{"formula": "monoclinic HfO2", "case": "nearest-neighbor Nb(Hf)–F(i) pair, charge -1, spin 1/2, about C1 symmetry, nucleus: Hf with 7 O at 2.04 to 2.26 Å, 3.44 Å from the atom with the most spin", "xc": "PBEsol on HSE06 geometries", "remark": "hardly checked against measurements for such a metal; the isotropic part lacks core polarization", "Hf-177 isotropic HFCC [MHz]": 15.7, "¹⁷⁷Hf anisotropic hyperfine parameter b (A∥ = a + 2b) [MHz]": -0.43}
{"formula": "ordered Hf0.5Zr0.5O2", "sg": "Pc, #7", "case": "nearest-neighbor Sr(Hf)–Ta(Hf) pair, polar orthorhombic phase, Hf and Zr in alternate (001) planes, charge 0, spin 1/2, about C1 symmetry, nucleus: Hf with 7 O at 2.03 to 2.26 Å, 2.08 Å from the atom with the most spin", "xc": "DD-PBE0 on HSE06 geometries", "remark": "this charge is never the stable one; the isotropic part lacks core polarization", "Hf-177 isotropic HFCC [MHz]": -24.4, "¹⁷⁷Hf anisotropic hyperfine parameter b (A∥ = a + 2b) [MHz]": -0.81}